Computed values

tetragonal Y3Co4B4N3 in I4/mmm, (1 0 3) slab, terminated by Y over Y and Co / DFT-r2SCAN / workfunction: 2.98 eV
monoclinic Ca3Si8P14 in P21/c, (0 1 0) slab, terminated by Ca over P / DFT-r2SCAN / workfunction: 3.98 eV